Ca₄Au₅Zn₂ (P2/m, no. 10) | r²SCAN | formation energy from the elements: -0.66 eV/atom
Sc₂MnGeC (P4/mmm, no. 123) | r²SCAN | ρ × λ (worst axis): 76.3 ×10⁻¹⁶ Ω m²